Simulation summary

HISS + transition-state theory with r²SCAN prefactors run on interstitial hydrogen in amorphous indium zinc oxide (In:Zn = 5:1), realization no. 7 of the 174-atom cell (remark: a learned potential made the glass; the activation energy is too high, to judge by measurements) finished: log10 of the pre-exponential factor of the diffusion coefficient in cm²/s, q = +1, from 100 to 400 °C = -0.9
r²SCAN + transition-state theory run on interstitial hydrogen in amorphous indium gallium oxide (In:Ga = 3:1), realization no. 4 of the 180-atom cell (remark: a learned potential made the glass; the activation energy is too high, to judge by measurements; corrected for the glass's own relaxation) finished: log10 of the pre-exponential factor of the diffusion coefficient in cm²/s, q = +1, from 100 to 400 °C = -1.8
HSE06 (relaxed in HSE06) + transition-state theory with r²SCAN prefactors run on interstitial H in amorphous Ga-Zn oxide (Ga:Zn = 2:1), 168-atom sample no. 8 (remark: a learned potential made the glass; the activation energy is too high, to judge by measurements) finished: log10 of the pre-exponential factor of the diffusion coefficient in cm²/s, q = +1, from 100 to 400 °C = -1.2
HSE06 (relaxed in HSE06) + transition-state theory with r²SCAN prefactors run on interstitial hydrogen in amorphous indium zinc oxide (In:Zn = 1:2), realization no. 2 of the 156-atom cell (remark: a learned potential made the glass; the activation energy is too high, to judge by measurements; corrected for the glass's own relaxation) finished: log10 of the pre-exponential factor of the diffusion coefficient in cm²/s, q = +1, from 100 to 400 °C = -1.2
HISS + transition-state theory with r²SCAN prefactors run on O vacancy in amorphous In–Ga–O with a cation ratio In:Ga of 1:2, realization no. 6 of the 180-atom cell (remark: a learned potential made the glass; not checked against measurements; corrected for the glass's own relaxation) finished: log10 of the pre-exponential factor of the diffusion coefficient in cm²/s, q = +2, from 100 to 400 °C = -0.5
DD-PBE0 + transition-state theory with r²SCAN prefactors run on oxygen vacancy in amorphous In–Ga–Zn–O (In:Ga:Zn = 10:1:1), realization no. 3 of the 177-atom cell (remark: a learned potential made the glass; not checked against measurements; corrected for the glass's own relaxation) finished: log10 of the pre-exponential factor of the diffusion coefficient in cm²/s, q = +2, from 100 to 400 °C = -0.8
r²SCAN + transition-state theory run on an O vacancy in amorphous In-Ga-Zn oxide (In:Ga:Zn = 2:3:1), 174-atom sample no. 4 (remark: a learned potential made the glass; not checked against measurements; corrected for the glass's own relaxation) finished: log10 of the pre-exponential factor of the diffusion coefficient in cm²/s, q = +2, from 100 to 400 °C = -0.6
HISS + transition-state theory with r²SCAN prefactors run on interstitial H in amorphous InGaZnO4, 168-atom sample no. 6 (remark: a learned potential made the glass; the activation energy is too high, to judge by measurements) finished: log10 of the pre-exponential factor of the diffusion coefficient in cm²/s, q = +1, from 100 to 400 °C = -1.3
HISS + transition-state theory with r²SCAN prefactors run on interstitial hydrogen in amorphous gallium zinc oxide (Ga:Zn = 5:1), realization no. 4 of the 174-atom cell (remark: a learned potential made the glass; the activation energy is too high, to judge by measurements) finished: log10 of the pre-exponential factor of the diffusion coefficient in cm²/s, q = +1, from 100 to 400 °C = -1.0
HISS + transition-state theory with r²SCAN prefactors run on interstitial H in amorphous In-Ga-Zn oxide (In:Ga:Zn = 2:1:3), 162-atom sample no. 7 (remark: a learned potential made the glass; the activation energy is too high, to judge by measurements) finished: log10 of the pre-exponential factor of the diffusion coefficient in cm²/s, q = +1, from 100 to 400 °C = -1.8